DFT results

[DFT (PBEsol)] In1 O4 Sc1 Zn1 in R3m, (11-20) surface plane, d_slab = 6.8 Å: E_vac − E_CBM = 3.62 eV